Within HISS, SH-decorated Si dangling bond with three Si back-bonds near the HfSiO4/Si(001) interface (0.6 Å inside the Si from interface 2, where its bottom (001) surface meets HfSiO4) (remark: one site in one model; the site was built around H, so may be tight; a lower structure may be missing; its depth differs with its charge; not checked against measurements) is found to have a binding energy (positive if bound) relative to a free SH radical (charge 0 before and after) of 2.95 eV, a binding energy (positive if bound) relative to a free SH radical (Fermi level at the VBM of Si) of 2.75 eV, a binding energy (positive if bound) relative to a free SH radical (Fermi level at mid-gap of Si) of 2.95 eV and a binding energy (positive if bound) relative to a free SH radical (Fermi level at the CBM of Si) of 2.75 eV.
Within HISS, a Ga dangling bond with three N back-bonds and added SH near the Si3N4 interface on the polar faces of GaN (0.6 Å inside GaN from interface 1, Si3N4/GaN on the (0001) Ga face) (remark: one site in one model; the site was built around H, so may be tight; a lower structure may be missing; the passivant also bonds to other atoms; a nearby site is lower; a lower state of another sort isn't counted; its depth differs with its charge; not checked against measurements) is found to have a binding energy (positive if bound) relative to a free SH radical (Fermi level at the VBM of GaN) of 1.08 eV.